Simulation summary

With RPBE, we obtain for rutile-type magnesium difluoride a softest optical mode frequency at q = 0 (negative if unstable) of 81.78 cm⁻¹.
With GGA-PBEsol, we obtain for monoclinic ordered Ge0.25Si0.75O2 (C2/m) (under biaxial strain of -1% in the (100) plane) an effective mass of electrons of 0.46 mₑ.
With LDA, we obtain for cubic BZO (Pm-3m) (initial space group Amm2) a bulk modulus B of 175 GPa.
Calculations on SiGa (I-4m2) with LDA yield a DOS near E_F (about ±0.2 eV) of 0.412 states/eV per atom and an average Fermi velocity of 11.95 10⁵ m/s.
With r²SCAN, we obtain for hexagonal InC6 (P6/mmm) a DOS near E_F (about ±0.2 eV) of 0.203 states/eV per atom.
Calculations on Heusler LiAg2In (Fm-3m) (+2% uniaxial strain along [111]) with CHGNet 0.3.0 (machine-learned potential) yield a strain energy of 0.528 meV per atom and a uniaxial stress (tension positive) of 0.532 GPa.
Calculations on monoclinic hexavanadium tridecaoxide (C2/m) (biaxially strained by -1.5% in the (001) plane, cell otherwise fixed) with GGA-PBE yield a DOS near E_F (about ±0.4 eV) of 0.324 states/eV per atom, a degree of spin polarisation around E_F of 58.25 %, a largest local magnetic moment (spin contribution) of 0.693 Bohr magnetons and a mean biaxial stress (tension positive) of -7.525 GPa.
Calculations on GeSi3 (Cm) (+1% uniaxial strain along [001]) with GGA-PBE yield a longest Ge–neighbour distance in the first coordination sphere of 2.496 Å and a mean lateral strain ε_lat of -0.174 %.
With GGA-PBEsol, we obtain for tetragonal SnZnSeTe (P4/mmm) (remark: doubtful: it includes the strain energy of another functional's geometry) a formation energy from the elements of -0.3 eV atom⁻¹.
With GGA-PBE, we obtain for cubic FePb2TaS6 (Fm-3m) (remark: doubtful) a calculated band gap of 0.0 eV.
Calculations on hexagonal MnFeGe (P63/mmc) (under +6.75% shear between [1-100] and [0001]) with GGA-PBEsol yield a calculated band gap of 0.0 eV.
Calculations on monoclinic MnNiAs2O6 (C2/c) with PBE+U yield a net magnetic moment μ of 0.5 μB per atom.